r2SCAN meta-GGA predicts that a neutral Ba vacancy defect in cubic Ba2PtInO6 [No. 225] (30-atom cell) has a density of states within about 0.4 eV of the Fermi level of 0.667 states/eV per atom. r²SCAN+SOC gives a neutral C interstitial in rhombohedral HfAs [No. 160] (28-atom cell) a density of states within about 0.4 eV of the Fermi level of 0.269 states/eV per atom. HSE06 hybrid DFT gives orthorhombic Sn5Ge2Si3 [No. 44] a density of states within about 0.4 eV of the Fermi level of 0.053 states/eV per atom. HSE06 hybrid DFT gives the neutral As self-interstitial in rhombohedral Pb2AsI [No. 160] (28-atom cell) a density of states within about 0.4 eV of the Fermi level of 0.109 states/eV per atom. r2SCAN meta-GGA predicts that monoclinic In7As2Sb5 [No. 12] has a density of states within about 0.4 eV of the Fermi level of 0.500 states/eV per atom. r2SCAN meta-GGA predicts that a neutral Kr interstitial in La2Pd6BSn [C2/m] (30-atom cell) has a density of states within about 0.4 eV of the Fermi level of 0.430 states/eV per atom. r²SCAN+SOC gives a neutral Si vacancy defect (site 3 of 4) in monoclinic Ge5Si4C [No. 8] (30-atom cell) a density of states within about 0.4 eV of the Fermi level of 0.260 states/eV per atom. r²SCAN+rVV10 predicts that Cd substituting for Fe in cubic perovskite SrFeO3 [Pm-3m] (1 in 7) has a density of states within about 0.4 eV of the Fermi level of 0.106 states/eV per atom, a spin polarisation near the Fermi level of 54.55 %, a net spin moment of the cell of 22 μB and a largest spin moment on one atom of 3.007 μB. HISS gives tetragonal PdCuIn4 [No. 97] a density of states within about 0.4 eV of the Fermi level of 0.325 states/eV per atom. HSE06 hybrid DFT predicts that vanadium substituting for Nb (site 1 of 2) in tetragonal Nb5MoSn2 [No. 115] (20% V) has a density of states within about 0.4 eV of the Fermi level of 0.768 states/eV per atom. DFT-LDA gives Zn substituting for Al in ScCu4Al [F-43m] (1 in 4) a density of states within about 0.4 eV of the Fermi level of 0.359 states/eV per atom. r²SCAN+SOC gives Sb substituting for Se (next to 3 Cu and 1 Si) in orthorhombic Cu2SiSe3 [No. 44] (1 in 15) a density of states within about 0.4 eV of the Fermi level of 0.186 states/eV per atom. HSE06 hybrid DFT gives a neutral O vacancy defect (next to 2 Hf and 1 Nb) in tetragonal HfNbO4 [No. 113] (24-atom cell) (remark: doubtful: the run may have ended in a false, metastable or unconverged electronic or spin state) a density of states within about 0.4 eV of the Fermi level of 0.268 states/eV per atom. GGA-PBEsol gives Rh substituting for Fe in L12 FePd3 (1 in 8) a density of states within about 0.4 eV of the Fermi level of 1.055 states/eV per atom, a spin polarisation near the Fermi level of -43.83 % and a largest spin moment on one atom of 3.345 μB. HSE06 hybrid DFT gives Sc substituting for Y in Y2NiAs2 [P63/mmc] (1 in 12) a density of states within about 0.4 eV of the Fermi level of 0.162 states/eV per atom. GFN1-xTB (tight binding) gives monoclinic TaMo3Se8 [No. 6] (remark: doubtful: the average over energy may be far from the value at the Fermi level itself, and can even change the other way) a density of states within about 0.4 eV of the Fermi level of 0.578 states/eV per atom. GGA-PBEsol gives Ru substituting for Si in C54 titanium disilicide (1 in 24) a density of states within about 0.4 eV of the Fermi level of 0.424 states/eV per atom. GGA-PBEsol gives a neutral Zn-on-Pt antisite in Pt2PdZn4 [I4/mmm] (28-atom cell) a density of states within about 0.4 eV of the Fermi level of 0.290 states/eV per atom. GGA-PBEsol gives a neutral Sr-on-Ca antisite in Sr2CaNbO6 [P21/c] (40-atom cell) a density of states within about 0.4 eV of the Fermi level of 0.952 states/eV per atom. optB88-vdW gives hexagonal CaC6 [No. 194] a density of states within about 0.4 eV of the Fermi level of 0.220 states/eV per atom. vdW-DF-C09 predicts that monoclinic Lu4PdAuCu2 [No. 6] has a density of states within about 0.4 eV of the Fermi level of 0.658 states/eV per atom. GGA-PBEsol gives Hf substituting for Ag in tetragonal Ti2Ag [No. 139] (1 in 9) a density of states within about 0.4 eV of the Fermi level of 0.924 states/eV per atom. HSE06 hybrid DFT gives Ge substituting for As in orthorhombic Sr5Si2As [No. 69] (1 in 4) a density of states within about 0.4 eV of the Fermi level of 0.249 states/eV per atom. MS1 predicts that 9R-BaRuO3 [R-3m] has a density of states within about 0.4 eV of the Fermi level of 0.583 states/eV per atom.